Calculated properties

PBEsol on rescaled r2SCAN geometries gives a pair of substitutional ruthenium (replacing aluminum) and interstitial hydrogen atoms in Al (aluminium) (space group No. 225) (108-site cell, d_pair = 4.41 Å, 1 host neighbor in common, CN(H–Al) = 4) (remark: not checked against measurements) a binding energy (positive for attraction) of -0.001 eV. RPBE on rescaled r2SCAN geometries gives the Si-Cl pair (Si on Mo's site and Cl on Mo's site) in Mo (space group Im-3m) (108-site supercell) (remark: the same calculation in r2SCAN missed its lab check on indium's pairs in Cu and Ag; may not be converged with the k-mesh) a binding energy E_b in the most energetically favorable arrangement identified (positive values indicate attraction) of 0.038 eV. DFT (r2SCAN) gives Ti on one Ru site paired with Cl displaced from the center of a second, vacant Ru site in Ru (elemental ruthenium) (space group No. 194) (2.29 Å pair in a 96-site cell, parent sites 2.71 Å apart, 4 host atoms common to both first shells, Cl–Ru coordination number 6) (remark: this method missed its lab check on indium's pairs in Cu and Ag; may include binding to the vacancy beside Cl) a binding energy (positive for attraction) of 0.298 eV. HSE06+rVV10 on r2SCAN+rVV10 geometries gives one Re atom on free-standing monolayer 1H-MoTe2 with two Te vacancies, one in each face and as close as they can be (remark: the same calculation in r2SCAN+rVV10 missed its lab check) an adsorption energy at the most stable site, relative to the isolated atom (positive = bound) of 5.69 eV and a lowest-energy-site energy with respect to an adatom on the pristine monolayer of -4.43 eV.